DFT results

Formula & System & Theory & Remark & Initial-state In 1s binding-energy shift (relative to its element's mean in the defect-free film) [eV] & Initial-state In 1s binding-energy shift (relative to the same atom without the defect) [eV] \\
\hline
a-InGaZnO$_{4}$ model prepared by cooling at 270 K/ps & In atom (with a share of the trapped electrons; neighbours O at 2.09, 2.27, 2.28 and 2.39 Å; nearest metal Zn at 2.77 Å; 1.59 Å from the defect) at an O vacancy (charge 0; the missing O was bonded to 1 In, 1 Ga and 2 Zn; nearest metals In at 1.6 Å, Zn at 1.8 Å, Ga at 2.3 Å, Zn at 2.8 Å and Ga at 3.4 Å) & DFT-r2SCAN & not checked against measurements; a learned potential made the glass; with the core hole its sign may differ & 0.26 & 0.06 \\